Calculated properties

beta-GaSe (P63/mmc), sheet, 1 layer by optB86b-vdW → electron affinity 4.0 eV [lab value: GaSe (phase not stated): electron affinity = 3.35 eV]
HfO2, (100) film, about 8 Å thick by optB88-vdW → electron affinity 3.4 eV
bismuth gallium tantalum selenide BiGaTa2Se8 (P2), two-dimensional structure, 1 ML by optB88-vdW → electron affinity 5.4 eV
lead selenide PbSe (Cmcm), two-dimensional structure, 3-layer stack by PBE0@PBE → electron affinity 3.1 eV [lab value: PbSe (Fm-3m): electron affinity = 4.2 eV]
ordered Zn0.5Hg0.5Te (R3m), (11-20) facet, d_slab = 9.0 Å by r²SCAN+rVV10 → electron affinity 3.9 eV
ordered AlAs0.5Sb0.5 (R3m), (11-20) facet, d_slab = 10.6 Å by GGA-PBEsol → electron affinity 4.4 eV
TiO2(B) (C2/m), (110) surface, 7.2 Å film by HSEsol → electron affinity 4.1 eV [lab value: TiO2 (phase not stated): electron affinity = 4.8 eV (single crystal, (110) face, derived from measured work function minus bulk Fermi level depth, UPS and conductivity)]
ordered In0.5Ga0.5Se (Cm), two-dimensional structure, 2-layer stack by PBE+D3 (remark: doubtful) → electron affinity 4.4 eV
ordered Sr0.5Ca0.5Te (P4/mmm), (110) facet, d_slab = 19.4 Å by GGA-PBEsol → electron affinity 3.0 eV
beta-CsCl, (001) facet, d_slab = 6.9 Å by GGA-PBEsol → electron affinity 1.1 eV
ordered GaTe0.5Se0.5 (P-3m1), two-dimensional structure, 3-layer stack by r²SCAN+D4 (remark: doubtful) → electron affinity 4.1 eV
ordered AlP0.25As0.75 (Cm), (010) facet, d_slab = 10.0 Å by HSE06@PBE → electron affinity 4.3 eV